Computed values

Formula, Case, Theory, Remark, Result
SiMe3Cl adsorbed on amorphous Al2O3 with 7.2 OH per nm², "undissociated, 0.90 molecules/nm²", rev-vdW-DF2//r2SCAN+rVV10, "not checked against measurements; one small patch, and a learned potential made the glass; the surface is metastable, as it has a lower form; at best metastable, as a reacted form is lower in r2SCAN+rVV10", adsorption energy (negative if bound) -0.62 eV
Ta(NMe2)5 adsorbed on α-cristobalite SiO2(101) with 2.4 OSiMe3 and 2.4 OH per nm², "undissociated, 0.61 molecules/nm²", ωB97M-V//r2SCAN+rVV10, not checked against measurements; one of several forms of this termination, adsorption energy (negative if bound) -0.82 eV
"NO adsorbate on PtSi(011) with Si termination, indexed with axes b < a < c", -, optB88-vdW//rev-vdW-DF2, the same calculation in rev-vdW-DF2 missed its lab check, "adsorption energy (negative if bound) -1.41 eV; formation energy (against NH3(g), H2O(g) and H2(g)) 2.69 eV"
Rh(acac)3 adsorbed on Rh(111) precovered with 2.5 CH3 per nm², "1.57 nm² cell, acac: acetylacetonate", rev-vdW-DF2, this method missed its lab check on clean surfaces; the search may have missed a lower arrangement of the layer, adsorption energy (negative if bound) -2.20 eV; change in adsorption energy from the clean surface (positive if weaker) 0.24 eV